Computed values

r2SCAN+D3(BJ) predicts that the neutral phosphorus vacancy (site 6 of 6) in AsGa7P6 (Cm, #8) (28-atom cell, from the pure elements) (remark: doubtful: it includes the strain energy of another functional's geometry) has an E_f of 3.78 eV.